| compound | space group | case | functional | remark | magnetic moment [μB per atom] | observed |
|---|---|---|---|---|---|---|
| VPtGa | P-62m | - | BEEF-vdW | - | 0.22 | - |
| intermetallic IrPt2Ni | Pmmm | - | r2SCAN | - | 0.38 | - |
| intermetallic EuZn | P4/mmm | - | LDA | - | 0.00 | - |
| intermetallic MnFeInGa | Pmmm | -1% (010) biaxial strain | r2SCAN | - | 1.49 | - |
| Mg3Mn3Se4Te2 | P3m1 | constrained to the Mg3Zn3Se4Te2 lattice | PBEsol | - | 1.23 | - |
| Co3In2B2 | Cmmm | - | LDA | - | 0.00 | - |
| Sr2RuTlO6 | Fm-3m | - | HSE12s | not the ground state | 0.30 | - |
| lutetium iron oxide LuFeO3 | R-3c | - | r2SCAN | - | 1.00 | LuFeO3 (orthoferrite, Pnma): saturation moment per atom = 0.0108 μB (in a saturating field, weak ferromagnetic moment of canted antiferromagnet) |